Calculated properties

According to r2SCAN with HSE06 band edges, a Vac_Ba center in BaP10 (Cmc21, no. 36) (remark: further charges may be stable) has a (0/-) CTL above the VBM of 0.17 eV, a (0/-) CTL below the CBM of 1.77 eV, a (-/2-) CTL above the VBM of 0.37 eV and a (-/2-) CTL below the CBM of 1.57 eV. According to r2SCAN meta-GGA, Mg on Si's site next to Si on N's site in beta-Si3N4 (P63/m) has a (3+/+) CTL above the VBM of 1.37 eV, a (+/0) CTL above the VBM of 2.40 eV, a (0/-) CTL above the VBM of 3.03 eV, a (-/2-) CTL above the VBM of 3.20 eV and a (2-/3-) CTL above the VBM of 3.71 eV. At the r2SCAN meta-GGA level, a nearest-neighbor Vac_O–Vac_O pair in zircon-type ZrSiO4 shows a (4+/+) CTL above the VBM of 2.47 eV, a (+/0) CTL above the VBM of 3.09 eV, a (0/2-) CTL above the VBM of 4.99 eV and a (2-/3-) CTL above the VBM of 5.29 eV. According to r2SCAN meta-GGA, a nearest-neighbor Al_Hf–Si_Hf pair in hafnium zirconate (Pc, no. 7) (an ordered alloy) has a (0/-) CTL above the VBM of 0.35 eV. According to r2SCAN with HSE06 band edges, an O_i center in Zn4P6ON12 (I-43m, no. 217) has a (0/-) CTL above the VBM of 2.82 eV, a (0/-) CTL below the CBM of 1.81 eV, a (-/2-) CTL above the VBM of 3.12 eV and a (-/2-) CTL below the CBM of 1.52 eV. According to HSE06 hybrid DFT, an In_Na center in NaInSnS4 (I-4, no. 82) (remark: further charges may be stable) has a (2+/+) CTL above the VBM of 1.61 eV, a (2+/+) CTL below the CBM of 1.56 eV, a (+/0) CTL above the VBM of 1.72 eV and a (+/0) CTL below the CBM of 1.46 eV. At the r2SCAN with HSE06 band edges level, C on O's site in delafossite CuGaO2 (R-3m) shows a (-/2-) CTL above the VBM of 1.82 eV and a (-/2-) CTL below the CBM of 0.63 eV. According to PBE0, a nearest-neighbor Be_Al–Ca_Al pair in wurtzite aluminium nitride (remark: the host may rearrange around Be_Al–Ca_Al(+1)) has a (+/0) CTL above the VBM of 1.04 eV. At the r2SCAN with HSE06 band edges level, an O_As center in chalcopyrite zinc silicon diarsenide shows a (+/-) CTL above the VBM of 1.08 eV and a (+/-) CTL below the CBM of 0.69 eV. At the r2SCAN with HSE06 band edges level, a H_i center in Ti2Ru3As2 (R3m, no. 160) shows a (+/-) CTL above the VBM of 0.57 eV and a (+/-) CTL below the CBM of 0.32 eV. According to HSE06 hybrid DFT, an O_i center in delafossite CuRhO2 has a (+/0) CTL above the VBM of 0.78 eV, a (+/0) CTL below the CBM of 1.48 eV, a (0/-) CTL above the VBM of 1.95 eV and a (0/-) CTL below the CBM of 0.30 eV. At the r2SCAN with HSE06 band edges level, an Y_Ba center in Ba2LaAg5S6 (C2/m, no. 12) shows a (+/-) CTL above the VBM of 2.03 eV and a (+/-) CTL below the CBM of 0.23 eV.